Computed values

PW6B95-D3(BJ)//ωB97X-D3(BJ) predicts that the gas-phase ligand exchange Sn(N(CH3)2)4 + SiH2Cl2 → Sn(N(CH3)2)3Cl + SiH2ClN(CH3)2 (remark: not checked against measurements) has an enthalpy change of the reaction at 298 K of -78.8 kJ/mol.
RPBE//rev-vdW-DF2 predicts that N* on Si-terminated CoSi₂(111) with SiCl* preadsorbed at a coverage of 5.4 nm⁻² (slab area 1.12 × 10⁻¹⁴ cm² per cell) (remark: the same calculation in rev-vdW-DF2 missed its lab check on clean surfaces; the surface itself rearranges) has an adsorption energy penalty vs. the clean surface (positive = weaker binding) of 0.32 eV.
LAK on r2SCAN geometries predicts that an In atom (bonded to 6 O; 3.10 Å from the defect) at interstitial H (charge -1; as H on metal; nearest metals In at 1.8 Å, Ga at 2.3 Å, Ga at 2.5 Å, In at 3.0 Å and In at 3.1 Å) in amorphous In-Ga oxide (In:Ga = 1:2) (remark: such values missed their lab check, which had only other elements; a learned potential made the glass; usually not the lowest form at this charge) has a ¹¹⁵In quadrupolar coupling constant C_Q of 244 MHz.
r2SCAN with half a core hole gives an O atom (neighbours Zn at 1.90 Å (which has 4 O), Zn at 2.04 Å (4 O), In at 2.14 Å (5 O), In at 2.39 Å (6 O)) in In-Ga-Zn oxide (amorphous, 1:1:2 metal atomic ratio) (defect-free, melt-quenched sample 8, broadened by 1 eV, energy scale aligned to the experimental peak of ZnO) (remark: such values missed their lab check; a learned potential made the glass) a leading-edge position of the O K-edge XAS at σ_abs = 0.25 Mb of 531.50 eV, a centre of gravity of the oxygen K-edge X-ray absorption spectrum over 528–548 eV of 538.55 eV, a photon energy of the 1st of 5 absorption maxima at the oxygen K edge of 533.7 eV, a photon energy of O K-edge absorption peak 2 of 5 of 535.1 eV, an E_peak (O K-edge absorption, peak 3 of 5) of 536.9 eV and a 4th peak energy in O K-XANES (of 5 peaks) of 539.5 eV.
rev-vdW-DF2 gives Mo((CH₃)₃CN)2(ads) → Mo((CH₃)₃CN)(ads) + (CH₃)₃CN(ads) on Mo₅Si₃(110), Si termination (remark: this method puts whole depositions too far uphill) a reaction energy at infinite separation of the adsorbed species of -0.21 eV.
r2SCAN predicts that N-substituted O site at the (110) twin boundary of monoclinic-phase HfO₂ (most stable site, charge -1, one solute atom per 1.15 nm²) (remark: no finite-size charge correction) has a shortest N-Hf distance from the solute of 2.08 angstrom, a shortest N-O distance from the solute of 2.60 angstrom, a Bader charge of solute N of -1.78 e and a Voronoi atomic volume of segregated N of 12.4 Å^3.
r2SCAN gives bulk GaP (F-43m) in which 3.12% of the gallium sites are occupied by carbon (impurity density 7.7×10²⁰ cm⁻³) (neutral dopants on a regular lattice, r2SCAN cell of the dopant-free crystal, SOC off) (remark: not checked against measurements) an energy of the lowest split conduction-band-edge level in the doped crystal relative to the undoped edge of -0.622 eV, a spectral weight carried by the lowest level arising from the conduction-band-edge splitting of 8 %, an energy of the second-lowest split conduction-band-edge level in the doped crystal relative to the undoped edge of -0.085 eV, a spectral weight of the second-lowest level of the split conduction band edge of 52 %, a change in energy on doping of the third-lowest component of the split conduction band edge of 0.106 eV and a SW of the third-lowest conduction-band-edge sublevel of 32 %.
LDA gives 4-layer GaSe with stacking sequence AbbA-BccB-CbbC-AccA (site letters run upward through the stack, cations lowercase and anions uppercase) (remark: not checked against measurements) an a (fixed at the monolayer value) of 3.706 angstrom, an electrostatic potential difference (vacuum above minus vacuum below) of 0.0 mV and an out-of-plane polarization P_2D (positive upward) of 0.000 pC/m.
r2SCAN+rVV10 gives an adatom of Al on the S face on free-standing monolayer WSSe (Janus 2H) an equilibrium charge state at midgap of 1 e.
harmonic transition-state theory on optB88-vdW//rev-vdW-DF2 gives bond cleavage in CH₃CH(CH₃)OH* yielding CH₃CH(CH₃)O* and H* on the (111) facet of Rh after preadsorption of 1.9 C5H4Et per nm² (slab area 1.57 × 10⁻¹⁴ cm² per cell) (remark: the same calculation in rev-vdW-DF2 missed its lab check on clean surfaces' barriers; may be too fast, as any rise to the separated fragments isn't counted) a log10 of the forward rate coefficient in s⁻¹ at 200 °C of 7.3, a log10 of the forward rate coefficient in s⁻¹ at 300 °C of 8.2 and a log10 of the forward rate coefficient in s⁻¹ at 400 °C of 8.8.
HSE06 on r2SCAN geometries predicts that an O atom (bonded to 2 In and 2 Ga; 3.75 Å from the defect) at two interstitial H from a split H2 (charge 0; as one H on metal and a hydroxyl; the metals nearest to either H are In at 1.9 Å, In at 2.4 Å, Ga at 2.4 Å, In at 2.5 Å and In at 2.9 Å) in In-Ga-O in the amorphous phase (In:Ga at. ratio 3:1) (remark: such values missed their lab check; a learned potential made the glass) has an electric quadrupole coupling constant C_Q of the O-17 nucleus of -2.32 MHz.
HSE06 on r2SCAN geometries predicts that a Zn atom (bonded to 4 O; 3.85 Å from the defect) (the higher in coupling of 2 such) at two interstitial H from a split H2 (charge 0; as one H on metal and a hydroxyl; the metals nearest to either H are Zn at 1.6 Å, Zn at 2.4 Å, Zn at 2.5 Å, In at 2.6 Å and In at 2.7 Å) in In-Zn-O in the amorphous phase (In:Zn at. ratio 1:5) (remark: such values missed their lab check; a learned potential made the glass; includes a lasting rearrangement of the glass) has a ⁶⁷Zn quadrupole coupling C_Q (eQV_zz/h) of 41.4 MHz.
a mean-field microkinetic model on RPBE//rev-vdW-DF2 (worse than guessing on published processes) gives thermal ALD of Ti5Si3 on Si/Ti-terminated Ti5Si3(0001) from Ti(CH3)Cl3, then SiH3N(CH3)2 (doses: 10 Pa for 2 s then 100 Pa for 10 s, with 5 s purges) (remark: this model missed its lab check; growth from the precursor alone may be false; the model has no sink for the precursor's carbon, so any that stays limits growth; no sign that the precursor is stable; saturation is unsure, as dense layers rebuild the surface) a high-temperature end of the ALD window for a scan from 50 to 400 °C of 200 °C.
HSE06-D3(BJ)//r2SCAN+rVV10 with a CCSD(T) cluster correction predicts that the etch step (*C)2(*CH)CH + HF(g) + HF(g) → (*C)2(*CH)CF + HF(g) + H2(g) (HF replacing H, with a second HF as the proton's relay) on mono-H-terminated diamond(100)-(2×1) with one H per dimer atom (simulation box with 1.01 nm² in-plane area) (remark: r2SCAN+rVV10 missed its lab check on barriers; the saddle may be that of another motion) has an activation energy E_a with respect to the adsorbed reactant state of 3.66 eV, an E(TS) − E(separated reactants) of 3.24 eV and an E_a,rev (from adsorbed products) of 2.79 eV.
LDA predicts that HfO₂ in the tetragonal P42/nmc structure with Gd replacing 6.25% of the cations, charge-balanced by vacancies on 1.56% of the O sites (coherent with the (111) plane of the polar phase at +1% biaxial strain, in its own most stable orientation, one SQS supercell (Hf₃₀Gd₂O₆₃)) (remark: the same calculation in r2SCAN+rVV10 missed its lab check; the tetragonal cell is distorted, and is tetragonal only on average) has an energy relative to the polar orthorhombic Pca2_1 film of 18.6 meV per formula unit.
HSE06 gives Ga on Si's site next to Ge on Si's site in α-quartz SiO2 in P3221 (charge 0, spin 1/2, about C1 symmetry, nucleus: Si with 4 O at 1.60 to 1.62 Å, 3.62 Å from the atom with the most spin) (remark: HSE06, which gave the structure, may spread the hole too far; the isotropic part lacks core polarization) a ²⁹Si A-tensor principal component of least magnitude of 0.69 MHz, an intermediate-magnitude principal value of the ²⁹Si hyperfine tensor of 1.57 MHz and a ²⁹Si A-tensor eigenvalue of greatest magnitude of 1.69 MHz.
r2SCAN+rVV10 predicts that the reaction Al-O + NH3 → Al-NH2 + H-O of one molecule with one Al-O bond in a-Al₃O₃N (one site selected as typical, initial bond length 1.86 Å, attacked Al linked to 5 O and 1 N, leaving-group O to 3 Al at 129° and 140° to the bond being broken) (remark: a learned potential made the glass; other bonds change too; includes a lasting rearrangement of the glass) has a zero-point correction ΔE_ZPE for the intact molecule adjacent to the bond before reaction (vs. isolated molecule and pristine glass) of 0.18 eV and a zero-point energy correction to the reaction energy (relative to the free gas and the empty glass) of 0.13 eV.
transition-state theory with Eckart tunneling on PBE0-D3(BJ)//ωB97X-D3(BJ) gives the reaction of TaH₂I₃ with H₂ to form TaH₃I₂ and HI in the gas phase (remark: the same calculation in ωB97M-V missed its lab check on rates) a log10 k_HPL at 100 °C (k in cm³/molecule/s) of -30.4, a log10 k_HPL at 200 °C (k in cm³/molecule/s) of -26.4, a log10 k_HPL at 300 °C (k in cm³/molecule/s) of -23.7 and a log10 k_HPL at 400 °C (k in cm³/molecule/s) of -21.9.
r2SCAN+rVV10 gives a single Sb atom adsorbed on Pt(111) (remark: not checked against measurements; the program warned about an electronic state) an atomic adsorption energy with respect to the isolated atom (negative means binding) of -5.038 eV.
r2SCAN predicts that InSb (F-43m) with C on 6.25% of the Sb sites (9.0×10²⁰ cm⁻³) (periodic array of neutral dopants, at the undoped r2SCAN+rVV10 lattice, no spin-orbit coupling) (remark: the same calculation in HSE06 missed its lab check) has a hole optical mass of 0.425 m_0 and a Drude plasma frequency of 1.71 eV.
r2SCAN on HSE06 geometries gives Taᵢ in corundum (aluminium oxide) (charge +2, spin 1/2, about Ci symmetry, nucleus: Al with 6 O at 1.80 to 2.01 Å, 2.9 Å from the atom with the most spin, mean of 2 alike) (remark: this charge is never the stable one) a spin-up minus spin-down electron count in the atom's Voronoi cell of 0.005 electrons.
PBEsol on HSE06 geometries gives Sc_La in A-lanthanum(III) oxide (charge +1, spin 1/2, about Cs symmetry, nucleus: O with 1 Sc at 2.01 Å and 3 La at 2.45 to 2.62 Å, 3.01 Å from the atom with the most spin, mean of 2 alike) a ¹⁷O Fermi contact term of -3.72 MHz, an electron–nuclear dipolar coupling constant T for ¹⁷O (A∥ = A_iso + 2T) of -10.9 MHz, an oxygen-17 quadrupole coupling constant (QCC) of -1.50 MHz and a spin-up minus spin-down electron count in the atom's Voronoi cell of 0.071 electrons.
r2SCAN+rVV10 gives a (111)-oriented CaTiO₃/CaZrO₃ perovskite superlattice (alternating 2 and 2 cation layers, stress-free, SG Pc (No. 7), pseudocubic a ≤ b ≤ c) (remark: not checked against measurements) a mean polar off-centring of titanium along the a axis of 0.019 angstrom, an average Ti polar off-centering along b of 0.008 angstrom, an average polar shift of Ti in the c direction of 0.008 angstrom and an ionic polarization calculated from formal charges of 0.2 μC/cm².
r2SCAN+rVV10 predicts that NiSi(010) (Pnma, b < a and b < c) with 0.9 S atoms per nm² adsorbed on the clean surface (periodic surface cell, 1.13 nm² in area) (remark: a rebuilt layer, which a real surface needn't reach; the starting surface has a lower form) has a back bonds broken per computational cell of 4.